First-principles data

compound	case	functional	remark	result
second transition state in the aqueous cleavage of the B-O bond of [B(OH)F2-OSiH3]⁻ (a cluster model of borosilicate glass) by OH⁻	3 further explicit waters, etchant at 1 mol/L, dissociative path; at this point: B-O forms and H transfer	ωB97M-V/SMD//B3LYP-D4	continuum solvation is poor at so high a charge	intrinsic atomic orbital charge on the central B 0.98 e; intrinsic atomic orbital charge on the leaving O -1.05 e; B-O Wiberg bond order (forming bond) 0.26
the second transition state in the aqueous cleavage of the B-O bond of [B(OH)3-OH]⁻ by H2O2 (keeping its O-O bond)	3 further explicit waters, etchant at 1 mol/L, dissociative path; at this point: B-O forms	ωB97M-V/SMD//B3LYP-D4	-	intrinsic atomic orbital charge on the central B 0.90 e; intrinsic atomic orbital charge on the leaving O -0.82 e; B-O Wiberg bond order (forming bond) 0.20
the second transition state in the aqueous cleavage of the B-O bond of [B(OH)2(OOH)-OH]⁻ by H2O2 (keeping its O-O bond)	3 further explicit waters, etchant at 1 mol/L, dissociative path; at this point: B-O forms	ωB97M-V/SMD//B3LYP-D4	-	intrinsic atomic orbital charge on the central B 0.90 e; intrinsic atomic orbital charge on the leaving O -0.82 e; B-O Wiberg bond order (forming bond) 0.18
second intermediate in the aqueous cleavage of the B-F bond of [B(OH)3-F]⁻ by water (helped by HF)	3 further explicit waters, etchant at 1 mol/L, dissociative path; at this point: with the bond broken and nothing in its place	ωB97M-V/SMD//B3LYP-D4	-	intrinsic atomic orbital charge on the central B 0.96 e; intrinsic atomic orbital charge on the leaving F -0.59 e
intermediate in the aqueous cleavage of the B-O bond of [B(OH)F2-OSiH3]⁻ (a cluster model of borosilicate glass) by water	3 further explicit waters, in pure water, dissociative path; at this point: with the bond broken and nothing in its place	ωB97M-V/SMD//B3LYP-D4	-	intrinsic atomic orbital charge on the central B 1.11 e; intrinsic atomic orbital charge on the leaving O -1.01 e
intermediate in the aqueous cleavage of the B-O bond of [B(OH)3-OSiH3]⁻ (a cluster model of borosilicate glass) by water	3 further explicit waters, in pure water, dissociative path; at this point: with the bond broken and nothing in its place	ωB97M-V/SMD//B3LYP-D4	-	intrinsic atomic orbital charge on the central B 0.96 e; intrinsic atomic orbital charge on the leaving O -1.03 e